DFT results

V<sub>2</sub>LaCP<sub>2</sub> (No. 123); r2SCAN; net moment: 0.00 μB/atom